First-principles data

compound & symmetry & case & method & remark & ΔE$_{f}$ [eV] \\
\hline
Zr2In9 & P-3 & neutral Zr vacancy, 33-atom cell, In-rich & hybrid DFT (HSE06) & doubtful: it includes the strain energy of another functional's geometry & 0.18 \\
ordered In$_{0.4}$Al$_{0.6}$N & I$\bar{4}$m2, tetragonal & neutral O$_{\mathrm{i}}$ center, 50-atom host supercell, chemical potentials taken from the elemental phases & DFT (LDA) & doubtful: it includes the strain energy of another functional's geometry & -0.15 \\
Mo$_{2}$Ir$_{3}$B$_{5}$ & Imm2, orthorhombic & neutral C$_{\mathrm{i}}$ center, 50-atom host supercell, chemical potentials taken from the elemental phases & DFT (r2SCAN) & - & 3.44 \\
Ta$_{4}$V$_{2}$C$_{3}$ & P3m1, trigonal & neutral vanadium interstitial, 36-atom host supercell, chemical potentials taken from the elemental phases & DFT-PBEsol & - & 4.66 \\
Sc$_{3}$SnO & Pm$\bar{3}$m, cubic & neutral V$_{\mathrm{Sn}}$ center, 35-atom host supercell, chemical potentials taken from the elemental phases & DFT (LDA) & doubtful: it includes the strain energy of another functional's geometry & 3.26 \\
Ti$_{4}$Ir$_{3}$ & P$\bar{1}$, triclinic & neutral V$_{\mathrm{Ir}}$ center (site 2 of 3), 28-atom simulation cell, Ti-rich chemical potentials & r²SCAN+SOC & doubtful: it includes the strain energy of another functional's geometry & 0.26 \\
ordered Mg$_{0.5}$Zn$_{0.5}$La & Fm$\bar{3}$m, cubic & neutral Mg$_{\mathrm{La}}$ center, 32-atom host supercell, chemical potentials taken from the elemental phases & PET-OMat-S (machine-learned potential) & - & 0.47 \\
FeZrAs$_{2}$ & P4/nmm, tetragonal & neutral As$_{\mathrm{Fe}}$ center, 32-atom host supercell, chemical potentials taken from the elemental phases & BEEF-vdW & doubtful: it includes the strain energy of another functional's geometry & 2.72 \\
La2O & P4/mmm & neutral H interstitial, 24-atom cell, La-rich & MACE-MPA-0 (machine-learned potential) & - & -0.71 \\
ordered Hf$_{0.25}$Zr$_{0.25}$Ti$_{0.5}$Si$_{2}$ & Pm, monoclinic & neutral V$_{\mathrm{Si}}$ center (site 6 of 8), 24-atom host supercell, chemical potentials taken from the elemental phases & DFT-PBEsol & - & 1.41 \\
TiMoSiC$_{3}$ & P3m1, trigonal & neutral Mo$_{\mathrm{Ti}}$ center (site 1 of 2), 48-atom host supercell, chemical potentials taken from the elemental phases & DFT-PBEsol & - & 1.84 \\
Fe$_{6}$Ga$_{2}$B & P31m, trigonal & neutral Fe$_{\mathrm{Ga}}$ center, 27-atom host supercell, chemical potentials taken from the elemental phases & hybrid DFT (HSE06) & doubtful: it includes the strain energy of another functional's geometry & 0.55 \\
Y$_{4}$O & Pm$\bar{3}$m, cubic & neutral V$_{\mathrm{Y}}$ center (12-fold site), 35-atom simulation cell, Y-rich chemical potentials & DFT-PBEsol & - & 1.43 \\
MgLaNi$_{4}$ & F$\bar{4}$3m, cubic & neutral V$_{\mathrm{La}}$ center, 24-atom host supercell, chemical potentials taken from the elemental phases & DFT (r2SCAN) & - & 2.57 \\
InGa$_{6}$P$_{2}$As$_{5}$ & Imm2, orthorhombic & neutral V$_{\mathrm{As}}$ center (site 1 of 5), 28-atom host supercell, chemical potentials taken from the elemental phases & vdW-DF2 & doubtful: it includes the strain energy of another functional's geometry & 1.06 \\
BaIr$_{2}$GaSn & P4/nmm, tetragonal & neutral Ir$_{\mathrm{Sn}}$ center, 30-atom host supercell, chemical potentials taken from the elemental phases & DFT-PBEsol & - & 1.60 \\
ordered Zr$_{0.5}$Ti$_{0.5}$Fe & P4/mmm, tetragonal & neutral V$_{\mathrm{Zr}}$ center, 32-atom host supercell, chemical potentials taken from the elemental phases & hybrid DFT (HSE06) & doubtful: it includes the strain energy of another functional's geometry & 3.51 \\
ScZn$_{3}$InO$_{6}$ & R3m, rhombohedral & neutral V$_{\mathrm{Zn}}$ center (site 3 of 3), 33-atom host supercell, chemical potentials taken from the elemental phases & DFT-PBEsol & doubtful: the cell, or its vacuum, may be too small for this result & 4.93 \\
ordered Hf$_{0.5}$Ti$_{0.5}$GeO$_{4}$ & P2, monoclinic & neutral V$_{\mathrm{O}}$ center (site 3 of 4), 24-atom host supercell, chemical potentials taken from the elemental phases & SCAN+rVV10 & doubtful: it includes the strain energy of another functional's geometry & 4.49 \\
Y$_{3}$ScO & Pm$\bar{3}$m, cubic & neutral V$_{\mathrm{Y}}$ center, 35-atom host supercell, chemical potentials taken from the elemental phases & DFT-PBEsol & - & 2.21 \\
TiIrAl$_{5}$ & P4/mmm, tetragonal & neutral Ti$_{\mathrm{Al}}$ center (11-fold site), 28-atom host supercell, chemical potentials taken from the elemental phases & BLYP & doubtful: it includes the strain energy of another functional's geometry & 0.21 \\
Ti$_{6}$FeGe$_{2}$ & P$\bar{6}$2m, hexagonal & neutral V$_{\mathrm{Ti}}$ center (13-fold site), 27-atom host supercell, chemical potentials taken from the elemental phases & DFT (r2SCAN) & - & 2.83 \\
RuIrNi2Al4 & R-3m & neutral Al-on-Ir antisite, 32-atom cell, from the pure elements & OFR2 & doubtful: it includes the strain energy of another functional's geometry & 2.25 \\
MgCu$_{9}$In$_{2}$ & C2/m, monoclinic & neutral In$_{\mathrm{Cu}}$ center (site 3 of 3), 36-atom host supercell, chemical potentials taken from the elemental phases & WC & doubtful: it includes the strain energy of another functional's geometry & 0.51 \\
MgNi6Ga8 & R-3 & neutral Ni interstitial, 30-atom cell, from the pure elements & SOGGA & doubtful: it includes the strain energy of another functional's geometry & -0.53 \\
Zn$_{3}$Sn$_{2}$O$_{7}$ & Cmc2$_{1}$, orthorhombic & neutral V$_{\mathrm{Sn}}$ center, 48-atom host supercell, chemical potentials taken from the elemental phases & N12 & doubtful: it includes the strain energy of another functional's geometry & 10.48 \\
V5Mo & P-3m1 & neutral V-on-Mo antisite, 36-atom cell, V-rich & DFT (r2SCAN) & - & -0.02 \\
Mg$_{3}$RhAl$_{3}$Si$_{2}$ & P31m, trigonal & neutral Rh$_{\mathrm{Si}}$ center, 54-atom host supercell, chemical potentials taken from the elemental phases & DFT (r2SCAN) & doubtful & -1.02 \\
Ta$_{3}$Si$_{2}$ & P4/mbm, tetragonal & neutral Ta$_{\mathrm{Si}}$ center, 30-atom simulation cell, Si-rich chemical potentials & DFT (r2SCAN) & - & 4.70 \\
MgTiPd & P4/nmm, tetragonal & neutral V$_{\mathrm{Mg}}$ center, 54-atom host supercell, chemical potentials taken from the elemental phases & MS0 & doubtful: it includes the strain energy of another functional's geometry & 1.60 \\
ZnInGaSe$_{3}$Te & P1, triclinic & neutral Zn$_{\mathrm{i}}$ center, 35-atom host supercell, chemical potentials taken from the elemental phases & r²SCAN+rVV10 & - & 2.00 \\
Fe$_{12}$B$_{5}$Si & Immm, orthorhombic & neutral Si$_{\mathrm{Fe}}$ center (14-fold site), 36-atom host supercell, chemical potentials taken from the elemental phases & DFT-PBEsol & - & 0.32 \\